Calculated properties

| Formula | Symmetry | measured | Method | Cohesive energy [eV/atom] |
|---|---|---|---|---|
| F6MgPb | No. 225 | - | AFQMC | 4.008 |
| CsLiH4N2 | Pm | - | AFQMC | 3.097 |
| B2C2Sr | No. 140 | - | AFQMC | 6.094 |
| SrMgO4 | C2 | - | AFQMC | 4.221 |
| AgK2NaO2 | No. 115 | - | AFQMC | 2.766 |
| Al2N4SnZn | No. 121 | - | AFQMC | 4.756 |
| GeLi2MgS4 | No. 82 | - | AFQMC | 3.863 |
| FH2RbSr | No. 123 | - | AFQMC | 3.097 |
| PbSrTe2 | No. 166 | - | AFQMC | 3.643 |
| AlCa2LiO4 | No. 121 | - | AFQMC | 5.393 |
| SrF2 | P42/mnm | SrF2 (Fm-3m): cohesive energy 5.28 eV per atom (heats of formation) | AFQMC | 5.224 |
| Li2SrSiO4 (lithium strontium orthosilicate) | No. 121 | - | AFQMC | 5.525 |
| ordered Sr0.5Ca0.5S | No. 166 | - | AFQMC | 4.849 |
| Si2Sn | No. 12 | - | AFQMC | 4.240 |
| LiGaS2 (lithium thiogallate) | No. 122 | - | AFQMC | 3.884 |
| KHS (potassium hydrosulfide) | No. 11 | - | AFQMC | 3.002 |
| Be4OS3 | No. 215 | - | AFQMC | 4.773 |
| CuLiNa2O2 | No. 139 | - | AFQMC | 3.488 |
| AgH2N | No. 113 | - | AFQMC | 2.874 |
| AsSe2Tl | No. 160 | - | AFQMC | 2.855 |
| BLiSe2 | No. 122 | - | AFQMC | 3.923 |
| BAl2InN3P | Amm2 | - | AFQMC | 4.997 |
| Br2IIn | No. 12 | - | AFQMC | 2.156 |
| rhombohedral AlBiO3 | No. 161 | - | AFQMC | 5.173 |
| AlTe (aluminum monotelluride) | No. 12 | - | AFQMC | 3.477 |
| RbClF2 | R-3m | - | AFQMC | 2.692 |
| MgGeP2 (magnesium germanium phosphide) | No. 115 | - | AFQMC | 3.486 |
| FOP | No. 4 | - | AFQMC | 4.364 |
| NiAs-type barium oxide | - | BaO (Fm-3m): cohesive energy 5.09 eV per atom | AFQMC | 5.076 |
| GeK2O4Zn | No. 82 | - | AFQMC | 4.195 |
| AlBS4Zn | No. 82 | - | AFQMC | 4.232 |
| CsAgBr2 | R-3m | - | AFQMC | 2.814 |